Computed values

crystal; symmetry; case; method; remark; formation energy [eV/atom]; lab value
Hg6S5Se; R3m; -; r²SCAN+D3(BJ)-ATM; doubtful: it includes the strain energy of another functional's geometry; -0.26; -
SrInGaSe4; I222; -; PBEsol+SOC; doubtful: it includes the strain energy of another functional's geometry; -0.98; -
ZnNi2In; P63/mmc; -; hybrid DFT (HSE06); doubtful: it includes the strain energy of another functional's geometry; -0.17; -
SrLaAgIn; F-43m; -; BEEF-vdW; -; -0.37; -
Ga2Al5As4Sb3; R3m; -; DFT (r2SCAN); -; -0.41; -
Ca2Mg2AsS2Cl; Imm2; -; OFR2; doubtful: it includes the strain energy of another functional's geometry; -1.62; -
NbVPt2; P4/mmm; -; PET-OMat-S (machine-learned potential); -; -0.59; -
MgCd2BeS4; Pm; -; PET-MAD-S 1.6 (machine-learned potential); -; -1.08; -
ZnCdGeSe4; I-4; -; DFT-LDA; -; -0.43; -
HgZnSTe; R3m; -; MACE-MPA-0 (machine-learned potential); -; -0.33; -
AgCrO2; Cmcm; -; hybrid DFT (HSE06); -; -1.57; -
ZnP2; Pna21; -; hybrid DFT (HSE06); -; -0.32; ZnP2 (phase not stated): formation enthalpy = -101.7 kJ/mol, or -0.3513 eV/atom (298 K)
MoNb2CN2; I4/mmm; -; DFT (r2SCAN); -; -0.72; -
W2Cr3Mo; Amm2; -; MS1; -; 0.16; -
Bi3AsS2Se4; Cm; -; r²SCAN+SOC; doubtful: it includes the strain energy of another functional's geometry; -0.25; -
Cu2CaSiS4; I-42m; -; DFT-LDA; -; -0.98; -
Mo6PtGa; Pm-3; -; r²SCAN+SOC; -; -0.16; -
cubic barium fluoride; -; initially C2/m; DFT (r2SCAN); -; -4.18; formation enthalpy = -288.9 kcal/mol (298 K)
VSbO5; C2/c; -; DFT (r2SCAN); -; -1.98; -
Ge2SnS2Te; P3m1; -; DFT (r2SCAN); -; -0.18; -
La3YNi4; Cm; -; MACE-MPA-0 (machine-learned potential); -; -0.35; -
SrAs2SeS3; P1; -; DFT (r2SCAN); -; -0.79; -
aluminum vanadate (AlVO4); P2/c; -; RPA@r²SCAN; -; -2.70; -
YScSe2; R-3m; -; AM05; doubtful: it includes the strain energy of another functional's geometry; -1.76; -